With SevenNet-l3i5 (machine-learned potential), we obtain for Mg3Au2Zn intermetallic (Cmmm, No. 65) (-1% uniaxial strain parallel to [010]) an E(ε) − E(0) of 0.191 meV atom⁻¹ and a uniaxial stress (tension positive) of -0.349 GPa.
Calculations on Ba2Ge2AsP3 (C2, No. 5) ([001] axis strained by +1.6%, remaining dimensions unchanged) with PET-OMat-S (machine-learned potential) yield an E(ε) − E(0) of 2.012 meV atom⁻¹ and a uniaxial stress (tension positive) of 1.457 GPa.
Calculations on PdAu3Sn6 (P3m1) (-2.4% biaxial strain in the (0001) plane) with DFT-PBEsol yield an E(ε) − E(0) of 10.57 meV atom⁻¹ and an average of the two in-plane principal stresses (tension taken as positive) of -2.830 GPa.
Calculations on Pb8S5SeTe2 (P2/m, No. 10) ([001] axis strained by +4.5%, remaining dimensions unchanged) with DFT-PBEsol yield an E(ε) − E(0) of 12.91 meV atom⁻¹ and a uniaxial stress (tension positive) of 3.380 GPa.
Calculations on Chevrel-phase Mo3Te4 (+2% uniaxial strain parallel to [0001]) with DFT-HSE06 yield an E(ε) − E(0) of 0.752 meV atom⁻¹ and a uniaxial stress (tension positive) of 0.592 GPa.
Calculations on magnesium molybdenum fluoride (MgMoF6) (P-31c, No. 163) ((0001) in-plane biaxial strain of -1.6%) with CHGNet 0.3.0 (machine-learned potential) yield an E(ε) − E(0) of 1.053 meV atom⁻¹ and an average of the two in-plane principal stresses (tension taken as positive) of -0.695 GPa.
Calculations on Ta4Rh intermetallic (I4/m, No. 87) ((001) in-plane biaxial strain of -1.5%) with PET-MAD-S 1.6 (machine-learned potential) yield an E(ε) − E(0) of 4.919 meV atom⁻¹ and an average of the two in-plane principal stresses (tension taken as positive) of -3.239 GPa.
Calculations on Co4FePtNi12 (P-1) (-2% uniaxial strain along [100]) with MACE-MPA-0 (machine-learned potential) yield an E(ε) − E(0) of 3.965 meV atom⁻¹ and a uniaxial stress (tension positive) of -5.614 GPa.
With DFT-PBEsol, we obtain for Li5NBr2 (Immm, No. 71) ((001) in-plane biaxial strain of +3%) an E(ε) − E(0) of 6.028 meV atom⁻¹ and an average of the two in-plane principal stresses (tension taken as positive) of 1.984 GPa.
With PET-OMat-S (machine-learned potential), we obtain for Mn6Te5S (R3, No. 146) ([11-20] axis strained by +1.6%, remaining dimensions unchanged) (remark: doubtful: it relaxed to a cell whose proportions differ from the given one's by over 8%) an E(ε) − E(0) of 1.422 meV atom⁻¹ and a uniaxial stress (tension positive) of 1.269 GPa.
With PET-MAD-S 1.6 (machine-learned potential), we obtain for Zr3Au2In (P4/mmm) (-1% uniaxial strain along [001]) an E(ε) − E(0) of 0.373 meV atom⁻¹ and a uniaxial stress (tension positive) of -0.622 GPa.
Calculations on nevskite (BiSe) (P-3m1) (-0.75% uniaxial strain along [1-100]) with SevenNet-l3i5+D3(BJ) (machine-learned potential) yield an E(ε) − E(0) of 0.154 meV atom⁻¹ and a uniaxial stress (tension positive) of -0.223 GPa.
Calculations on Ga5PAs4 (Imm2, No. 44) ((001) in-plane biaxial strain of -1.5%) with GFN1-xTB (tight binding) yield an E(ε) − E(0) of 3.094 meV atom⁻¹ and an average of the two in-plane principal stresses (tension taken as positive) of -1.418 GPa.
With PET-OMat-S (machine-learned potential), we obtain for CrPt intermetallic (P4/mmm, No. 123) ([001] axis strained by -3%, remaining dimensions unchanged) an E(ε) − E(0) of 14.62 meV atom⁻¹ and a uniaxial stress (tension positive) of -12.23 GPa.
With DFT-r2SCAN, we obtain for Sn4GeTe5 (I4/mmm, No. 139) (+3% uniaxial strain parallel to [001]) an E(ε) − E(0) of 9.100 meV atom⁻¹ and a uniaxial stress (tension positive) of 2.807 GPa.
Calculations on BaCuO2 (Cmmm) (+1.6% uniaxial strain along [010], other dimensions held) with WC yield an E(ε) − E(0) of 3.045 meV atom⁻¹ and a uniaxial stress (tension positive) of 3.960 GPa.